Computed values

| Crystal | System | Theory | Remark | O-O bond length [Å] | Highest harmonic wavenumber of the defect's atoms, with the host held [cm-1] | Mean Bader charge of that O [e] |
|---|---|---|---|---|---|---|
| self-trapped holes (a peroxide at charge +2) in amorphous InGaZnO4 of low density (5.53 g/cm³) | charge +2, as a peroxide ion, with O bonded to Zn at 1.94 Å, Ga at 1.94 Å, and O bonded to Ga at 1.87 Å | r2SCAN | a learned potential made the glass | 1.489 | 875 | -0.69 |